Computed values

w-CoO(0001) with a bridging OH density of 5.7 × 10¹⁴ cm⁻² (Co native oxide model), reaction MoO2Cl2 → MoO2Cl* + Cl* at a full inhibitor layer of butylphosphonic acid (bound by BuPO3H2 → PC4H10O3* + H*; 2.8 per nm²), less one molecule per cell,, 1.40 nm² cell by r2SCAN+rVV10 (remark: the inhibitors move aside, over an unknown barrier) => Bader charge of the reacting Co atom at the transition state 1.23 e, Bader charge of the reacting O atom at the transition state -1.25 e, Bader charge of the reacting Mo atom at the transition state 2.60 e, Bader charge of the reacting Cl atom at the transition state -0.65 e